First-principles data

Compound & Space group & Method & Hill-averaged shear modulus GH [GPa] & Young's modulus E in the Hill approximation [GPa] & Highest Γ-point phonon frequency of the simulation cell [cm-1] & Poisson's ratio from the Hill-averaged bulk and shear moduli & Longitudinal wave velocity of the polycrystalline aggregate [km s⁻¹] & Polycrystalline transverse sound velocity [km s⁻¹] \\
\hline
Y3ScGaInN6 & Cm & PET-MAD-S 1.6 (machine-learned potential) & 52.46 & 142.1 & 614.3 & 0.354 & 6.147 & 2.918 \\